Calculated properties

Crystal & Case & Functional & Remark & Result \\
\hline
hydroxylated α-cristobalite SiO2(101) with 4.9 single silanols per nm² & etch step (*NH)3SiF + H(g) → (*NH)2SiF• + *NH2 (H• breaking the Si-N back bond, from the N side; NH in place of three of the site's O neighbours), 1.63 nm² cell & r2SCAN+rVV10 & the saddle covers only part of the step & difference in zero-point energy between the transition state and the adsorbed state (TS minus adsorbed) 0.20 eV; difference in zero-point vibrational energy between the transition state and the separated reactants 0.25 eV \\
Cl-passivated Si(110) & reaction SiCl2(g) + Cl* → SiCl3* (insertion in a surface bond) at a surface Si atom, 1.25 nm² cell & r2SCAN+rVV10 & includes the strain of a crowded layer & ZPE shift of the forward reaction barrier, from the adsorbed state 0.01 eV; change in the transition-state energy on including ZPE, versus separated reactants 0.02 eV; ΔZPE_ads before reaction 0.01 eV; ZPE correction to the reaction energy, separated reactants → product 0.05 eV \\
otherwise H-covered Si(001)-2×1 & reaction SiH3CH3(g) → SiH3* + CH3* (dissociative adsorption) at neighbouring atoms of two dimers in one row (bare Ge and bare Ge), 2.36 nm² cell & r2SCAN+rVV10 & - & ZPE shift of the forward reaction barrier, from the adsorbed state -0.02 eV; change in the transition-state energy on including ZPE, versus separated reactants 0.00 eV; ΔZPE_ads before reaction 0.02 eV; ZPE correction to the reaction energy, separated reactants → product 0.03 eV \\
β-Si3N4(0001) surface with 6.0 NH2/nm² and 6.0 NH/nm² & reaction N-H* + RuCp2 → N-Ru(C5H5)* + CpH (first ligand exchange), 1.50 nm² cell & r2SCAN+rVV10 & - & ZPE shift of the forward reaction barrier, from the adsorbed state -0.14 eV; change in the transition-state energy on including ZPE, versus separated reactants -0.12 eV; ΔZPE_ads before reaction 0.02 eV; ΔE_ZPE of the overall reaction, from separated reactants to separated products -0.10 eV \\